| crystal | case | theory | remark | La–O distance (attacked atom to leaving atom) [Å] | distance between the attacked La and the attacking H of the molecule [Å] | attacking hydrogen–transferred hydrogen separation [Å] | interatomic distance between the departing O and the migrating H [Å] |
|---|---|---|---|---|---|---|---|
| LaAlO3 in non-crystalline form | reaction La-O + H2 → La-H + H-O of one molecule with one La-O bond, typical site, 2.5 Å La–O bond between the attacked La (bonded to 8 O) and the leaving O (bonded to 1 Al and 3 La, at 92°, 98° and 104° to the bond), product side | r2SCAN+rVV10 | a learned potential made the glass; other bonds change too | 3.60 | 2.54 | 3.56 | 1.01 |